Simulation summary

compound & system & method & remark & 0 K thermochemical threshold energy [eV] \\
\hline
gas-phase ion-pair formation e⁻ + SiF3(NHMe) → SiF2(NHMe)⁺ + F⁻ + e⁻ & - & r²SCAN-D4//ωB97X-D3(BJ) & not checked against measurements & 10.94 \\
the gas-phase ion-pair formation e⁻ + MoOCl(OEt) → MoO(OEt)⁺ + Cl⁻ + e⁻ & - & r²SCAN-D4//ωB97X-D3(BJ) & not checked against measurements & 8.44 \\
gas-phase dissociative electron attachment e⁻ + AlCl2(SMe) → AlCl(SMe) + Cl⁻ & - & B2GP-PLYP-D3(BJ)//ωB97X-D3(BJ) & not checked against measurements & 1.43 \\
the gas-phase dissociative electron attachment e⁻ + RuCl2(NH2) → RuCl(NH2)⁻ + Cl & - & CCSD(T)//ωB97X-D3(BJ) & not checked against measurements & 1.11 \\
gas-phase dissociative electron attachment e⁻ + GeH2Ph → GeHPh⁻ + H & - & r²SCAN-D4//ωB97X-D3(BJ) & not checked against measurements & 1.11 \\
gas-phase dissociative electron attachment e⁻ + GaF3(OMe2) → GaF2(OMe2) + F⁻ & - & PBE0-D3(BJ)//ωB97X-D3(BJ) & not checked against measurements & 2.18 \\
the gas-phase dissociative electron attachment e⁻ + Sn(vinyl)2 → Sn(vinyl)⁻ + C2H3 & - & B2GP-PLYP-D3(BJ)//ωB97X-D3(BJ) & not checked against measurements & 1.84 \\
electron-induced dipolar dissociation of gaseous TiF2Cl2 into Cl⁻ and TiF2Cl⁺ & - & B2GP-PLYP-D3(BJ)//ωB97X-D3(BJ) & not checked against measurements & 9.68 \\
electron-induced dipolar dissociation of gaseous InO(OH) into O⁻ and In(OH)⁺ & - & B2GP-PLYP-D3(BJ)//ωB97X-D3(BJ) & not checked against measurements & 10.12 \\
gas-phase dissociative electron attachment e⁻ + Ru(CO)3(PMe3) → Ru(CO)2(PMe3)⁻ + CO & - & r²SCAN-D4//ωB97X-D3(BJ) & not checked against measurements & 0.89 \\
SH⁻ formation from gaseous V(SH)2 by electron-induced ion-pair dissociation, leaving V(SH)⁺ & - & CCSD(T)//ωB97X-D3(BJ) & not checked against measurements & 8.31 \\
gas-phase ion-pair formation e⁻ + MoCl(OMe) → MoCl⁻ + OCH3⁺ (rearranged) + e⁻ & - & ωB97M-V//ωB97X-D3(BJ) & not checked against measurements; a ground state's spin is unsure & 9.56 \\
gas-phase dissociative ionization e⁻ + GeEtCl3 → GeEtCl2 + Cl⁺ + 2 e⁻ & - & B2GP-PLYP-D3(BJ)//ωB97X-D3(BJ) & not checked against measurements & 16.88 \\
gas-phase ion-pair formation e⁻ + GeMe2(OMe)2 → GeMe(OMe)2⁺ + CH3⁻ + e⁻ & - & B2GP-PLYP-D3(BJ)//ωB97X-D3(BJ) & not checked against measurements & 9.96 \\
reaction MoClI(g) + e⁻ → MoCl(g) + I⁻(g) & - & ωB97M-V//ωB97X-D3(BJ) & not checked against measurements & -0.36 \\
the gas-phase dissociative electron attachment e⁻ + GeMe3(SiH3) → GeMe2(SiH3)⁻ + CH3 & - & ωB97M-V//ωB97X-D3(BJ) & not checked against measurements & 1.64 \\
capture of a free electron by vapor-phase Ga(NH2)3 with dissociation to Ga(NH2)2⁻ + NH2 & - & CCSD(T)//ωB97X-D3(BJ) & not checked against measurements & 2.39 \\
gas-phase dissociative ionization e⁻ + Mo(CO)(CNMe) → Mo(CO) + CNMe⁺ + 2 e⁻ & CNMe: methyl isocyanide & CCSD(T)//ωB97X-D3(BJ) & not checked against measurements; some of this molecule's thresholds have a large triples correction; a ground state's spin is unsure & 13.05 \\
gas-phase ion-pair formation e⁻ + triaz → (CH3)2CHNN⁻ (as loosely held pieces) + NiPr⁺ (rearranged) + e⁻ & parent molecule: the neutral radical of the 1,3-diisopropyltriazenido ligand & B2GP-PLYP-D3(BJ)//ωB97X-D3(BJ) & not checked against measurements & 7.23 \\
the gas-phase dissociative ionization e⁻ + TiOI → TiO + I⁺ + 2 e⁻ & - & PBE0-D3(BJ)//ωB97X-D3(BJ) & not checked against measurements; includes a large, rough spin-orbit shift & 13.60 \\
dissociative attachment of a free electron to HfCl4 (gas phase, products HfCl3⁻ and Cl) & - & CCSD(T)//ωB97X-D3(BJ) & not checked against measurements & 3.75 \\
dissociative ionization of gaseous Mg(OAc) by electron impact yielding Mg⁺ + OAc + 2 e⁻ & - & PBE0-D3(BJ)//ωB97X-D3(BJ) & not checked against measurements & 11.09 \\
the gas-phase dissociative electron attachment e⁻ + As(vinyl)3 → As(vinyl)2 + C2H3⁻ & - & B2GP-PLYP-D3(BJ)//ωB97X-D3(BJ) & not checked against measurements & 2.30 \\
gas-phase dissociative ionization e⁻ + TiCl2(NMe2)2 → TiCl2(NMe2) + NMe2⁺ + 2 e⁻ & - & PBE0-D3(BJ)//ωB97X-D3(BJ) & not checked against measurements; a ground state's spin is unsure; the ion is taken intact, though it has a lower isomer & 11.72 \\
ion-pair dissociation of gaseous Ca(O2CH) into Ca⁺ and O2CH⁻ by electron impact & - & ωB97M-V//ωB97X-D3(BJ) & not checked against measurements & 7.26 \\
gas-phase ion-pair formation e⁻ + AlBr3(py) → AlBr2(py)⁺ + Br⁻ + e⁻ & py: pyridine & B2GP-PLYP-D3(BJ)//ωB97X-D3(BJ) & not checked against measurements & 6.76 \\
gas-phase dissociative electron attachment e⁻ + HfCl3(NHtBu) → HfCl2(NHtBu)⁻ + Cl & - & r²SCAN-D4//ωB97X-D3(BJ) & not checked against measurements & 4.60 \\
gas-phase ion-pair formation e⁻ + BCl(OtBu) → B(OtBu)⁺ (as loosely held pieces) + Cl⁻ + e⁻ & - & ωB97M-V//ωB97X-D3(BJ) & not checked against measurements & 7.67 \\
gas-phase dissociative ionization e⁻ + GeH3(iPr) → GeH3⁺ + iPr + 2 e⁻ & - & B2GP-PLYP-D3(BJ)//ωB97X-D3(BJ) & not checked against measurements & 10.92 \\
gas-phase dissociative electron attachment e⁻ + Hf(CH2Ph)Cl3 → HfCl3⁻ + CH2Ph & - & r²SCAN-D4//ωB97X-D3(BJ) & not checked against measurements & 1.69 \\
reaction GaHBr2(g) + e⁻ → GaBr2(g) + H⁻(g) & - & ωB97M-V//ωB97X-D3(BJ) & not checked against measurements & 2.40 \\
the gas-phase ion-pair formation e⁻ + LaCl2(OMe) → LaCl(OMe)⁺ + Cl⁻ + e⁻ & - & B2GP-PLYP-D3(BJ)//ωB97X-D3(BJ) & not checked against measurements & 7.08 \\